the reaction O2* → 2 O* on Ru(10-15) was studied in r2SCAN+rVV10//rev-vdW-DF2 (remark: the same calculation in rev-vdW-DF2 missed its lab check; it probably has a faster way to split), where its activation energy from the adsorbed reactant equals 0.02 eV and its energy of the activated complex relative to the reactant in the gas phase equals -2.77 eV. MoO2Cl2* dissociation to MoO2Cl* + Cl* on Cl/Mo(110) with an initial coverage of 5.3 Cl atoms/nm² (1.12 nm² cell) was studied in RPBE//rev-vdW-DF2 (remark: the layer rearranges into a higher form than its reference, and a lower one may exist; an adsorbed state may be short-lived; it may split as it lands), where its activation energy from the adsorbed reactant equals 0.20 eV.